First-principles data

Ta3VO10 [Pm] was studied in GGA-PBEsol (remark: doubtful: it includes the strain energy of another functional's geometry), where its formation energy equals -2.7 eV/atom.
Within GGA-PBEsol, ScInO<sub>3</sub> [R3c] is found to have a calculated band gap of 2.6 eV.
MgZn<sub>2</sub>Al<sub>2</sub>Si<sub>3</sub>N<sub>8</sub> [Pm] was studied in PBE+D3 (remark: doubtful: it includes the strain energy of another functional's geometry), where its energy of mixing from Zn3Al2Si3N8 and Mg3Al2Si3N8 in the Pm structure equals 0.219 meV/atom.
Al<sub>2</sub>Ga<sub>2</sub>P<sub>3</sub>As [Amm2] was studied in GGA-PBE, where its hole mass (harmonic mean over directions) equals 0.226 m_e.